* KAsS2 (Pc): HSE calculated smallest direct gap 2.47 eV